DFT results

LaPd₂Hg₃ in P6/mmm by DFT (r2SCAN) -> magnetic moment per atom 0.00 Bohr magnetons per atom
TiTc₂Si in Fm3̄m, spin-orbit: if heavy by anisotropic Eliashberg theory in r2SCAN -> superconducting transition temperature from anisotropic Eliashberg theory in r2SCAN, including any correction for spin-orbit coupling 5.6 K
Zn₄GeSiS₄ in R3m by DFT (r2SCAN) -> formation enthalpy -0.71 eV per atom
BaLaNb₂O₃N₃ in R3 by hybrid DFT (HSE06) -> magnetic moment per atom 0.00 Bohr magnetons per atom